Calculated properties

Q: What does optB86b-vdW on r²SCAN geometries give for vacancy-mediated nickel self-diffusion in NiAl [Pm$\bar{3}$m, #221] (self-diffusion, μ limits set by elemental reference phases or by vacancy formation energy reaching zero, no competing compounds included) (remark: the same calculation in r2SCAN missed its lab check; an upper bound; diffusion in real samples may be far faster)?
A: The diffusion activation energy at the equilibrium vacancy concentration under Ni-rich conditions is 3.58 eV and the diffusion activation energy at the equilibrium vacancy concentration under Al-rich conditions is 2.52 eV.

Task: estimate the r²SCAN+rVV10 result for one Kr atom on free-standing graphene with a six-atom hole (one ring) whose 6 rim atoms each carry one H (remark: r2SCAN+rVV10 missed its lab check on the few such cases measured).
Answer: energy of the penetration transition state with respect to the free gas 2.96 eV, energy of the physisorbed state relative to the separated adsorbate and surface -0.170 eV and permeation barrier height E(TS) − E(physisorbed) 3.13 eV

Task: estimate the rev-vdW-DF2 on r²SCAN+rVV10 geometries result for one W atom on free-standing graphene with a divacancy whose 4 rim atoms each carry one H (remark: not checked against measurements; a trap on the path costs more to leave; assumes that the spin changes freely).
Answer: barrier to cross the sheet from its landing position 0.68 eV

Q: What does PBEsol on r²SCAN geometries give for the coherent (111) twin boundary in Cu$_{3}$Au [Pm$\bar{3}$m, #221] (ε$_{∥}$ = −2% (biaxial, in-plane, tension positive)) (remark: not checked against measurements)?
A: The fault energy per unit area is 21.6 mJ/m².

Task: estimate the r²SCAN on HSE06 geometries result for Vac$_{O}$-Vac$_{Sr}$ in tetragonal SrTiO$_{3}$ (charge +1, spin 1/2, on the O site with 4 Sr and 2 Ti at a mean 2.49 Å, about C1 symmetry, nucleus: Sr with 12 O at 2.64 to 2.96 Å, 2.94 Å from the atom with the most spin) (remark: this charge is never the stable one; some of the distortion may be the host's own).
Answer: ⁸⁷Sr quadrupolar coupling constant C$_{Q}$ -19.2 MHz and integrated spin magnetization in the atom's Voronoi volume -0.003 electrons

Task: estimate the DFT-r2SCAN result for a Ga atom (bonded to 5 O; 2.56 Å from the defect) at interstitial H (charge -1; as H on metal; nearest metals Zn at 1.6 Å, Ga at 2.6 Å, Ga at 2.7 Å, Ga at 3.1 Å and Ga at 3.1 Å) in a-InGaZnO (In:Ga:Zn = 2:3:1) (remark: not checked against measurements; a learned potential made the glass; usually not the lowest form at this charge; without the cell's charged background, about 0.2 eV higher per unit of positive charge; with the core hole its sign may differ).
Answer: initial-state Ga 1s binding energy relative to the average for gallium in the defect-free film -0.05 eV and initial-state Ga 1s core-level shift (CLS) from the same atom's binding energy in the pristine structure -0.16 eV

Q: What does binary-encounter-Bethe (BEB) theory on Hartree-Fock orbitals with an ωB97M-V threshold give for gaseous nBuOH (name: 1-butanol) (remark: not checked against measurements)?
A: The total electron-impact ionization cross section at 12 eV is 0.155 Å², the total electron-impact ionization cross section at 15 eV is 1.04 Å², the total electron-impact ionization cross section at 20 eV is 3.56 Å², the total electron-impact ionization cross section at 30 eV is 7.68 Å², the total electron-impact ionization cross section at 50 eV is 11.4 Å² and the total electron-impact ionization cross section at 70 eV is 12.3 Å².

Q: What does r²SCAN-D4//ωB97X-D3(BJ) give for the gas-phase abstraction WH2Cp2 + NH2 → WHCp2 + NH3 (remark: the same calculation in ωB97M-V missed its lab check on transition metals' reaction enthalpies; strong spin-orbit coupling is left out)?
A: The H(products) − H(reactants) at 298 K is -129.1 kJ/mol.

Task: estimate the HSE06 on r²SCAN geometries result for an In atom (neighbours O at 2.04, 2.07, 2.07 and 2.08 Å; nearest metal Ga at 3.34 Å; 4.24 Å from the defect) at an O vacancy holding one H (charge 0; as H on metal; the missing O was bonded to 3 In; nearest metals In at 2.0 Å, In at 2.3 Å, In at 2.5 Å, In at 3.0 Å and In at 3.5 Å) in a-InGaZnO (In:Ga:Zn = 3:2:1) (remark: not checked against measurements; a learned potential made the glass; it may ionize in a larger cell; this method's Ga and In couplings were 30 to 70% too small in two measured radicals; the isotropic part lacks core polarization; this form is never the stable one in HSE06).
Answer: isotropic hyperfine constant A$_{iso}$ of ¹¹⁵In 65.9 MHz, weakest principal hyperfine coupling to the indium-115 nucleus 65.4 MHz, principal value of A(¹¹⁵In) with the second-largest magnitude 65.7 MHz and principal value of A(¹¹⁵In) with the largest magnitude 66.8 MHz

Task: estimate the HSE06 (relaxed in HSE06) result for a-In-Ga-Zn-O (In:Ga:Zn = 1:1:4) containing an H_i defect (remark: a learned potential made the glass; the activation energy is too high, to judge by measurements).
Answer: inter-sample standard deviation of the long-range activation barrier for migration from the deepest site, charge state +1 0.13 eV

Q: What does DFT-PBEsol give for Sc$_{In}$ in zinc-blende InP (zero net charge)?
A: The isotropic on-site force constant of Sc is 9.3 eV/Å².

Task: estimate the transition-state theory on rev-vdW-DF2//r²SCAN+rVV10 result for the reaction O-H* + BuCCH → O-(BuCCH·H)* (BuCCH = 1-hexyne) on amorphous SiO$_{2}$ surface bearing 4.1 OH groups per nm² (1.45 nm² periodic slab, gas held at 10 Pa) (remark: this method missed its lab check on sticking probabilities; one patch of a glass that a learned potential made; the slab has a lower form).
Answer: activation energy for reaction out of the adsorbed state from the Arrhenius equation at 250 °C 1.25 eV, log10 of the surface reaction rate constant relative to the adsorbed state, k in s⁻¹, T = 250 °C -0.5, log10(k$_{rev}$/s⁻¹) at 250 °C -6.2 and log10 γ (γ = reaction probability per collision) at 250 °C -10.2